DFT results

We ran r2SCAN+rVV10 on an unsupported (-111) nanosheet comprising 6 cationic layers of m-ZrO2 (P21/c) (with 2 H2O taken up on each face, doped with 1 Ti for Zr per 44 Å² cell, dopants in the outermost cation layer) (remark: not checked against measurements) and found that its effective coordination number averaged over Ti sites is 4.7, its ⟨d_bond⟩ of Ti is 1.913 Å, its mean Ti Bader charge is 2.30 e and its average change in the vectors between bonded atoms far from any dopant is 0.01 Å.